[hybrid DFT (HSE06)] gallium phosphide (GaP), Cu atom occupying a Ga lattice site, charge -1, spin 1/2, about C1 symmetry, nucleus: P with 4 Ga at 2.36 to 2.39 Å, 5.93 Å from the atom with the most spin (remark: the isotropic part lacks core polarization): A_iso(³¹P) = 29.5 MHz, dipolar ³¹P hyperfine coupling T (A∥ = A_iso + 2T) = 12.5 MHz
[PBEsol on HSE06 geometries] indium phosphide (InP), C-C pair (C_P–C_P), charge +1, spin 1/2, about Cs symmetry, nucleus: P with 4 In at 2.54 to 2.61 Å, 4.88 Å from the atom with the most spin, mean of 2 alike (remark: this charge is never the stable one; the isotropic part lacks core polarization; in a test radical the isotropic part was over 25% off the all-electron value): A_iso(³¹P) = 89.0 MHz, dipolar ³¹P hyperfine coupling T (A∥ = A_iso + 2T) = 8.58 MHz